DFT results

Q: What does r2SCAN give for TaMnRuAl (F-43m) (-0.5% biaxial strain in the (001) plane)?
A: The magnetic moment is 0.2 μB per atom.

Task: estimate the SCAN result for HfMnPb₂Si₂ (C2/m) (lattice parameters set to NbMnPb₂Si₂ values).
Answer: magnetic moment 0.6 μB per atom

Task: estimate the PW91 result for MnCoNi₆ (P4/mmm).
Answer: magnetic moment 1.1 μB per atom

Q: What does r2SCAN give for CuMnAlF₆ (P-31c)?
A: The magnetic moment is 0.6 μB per atom.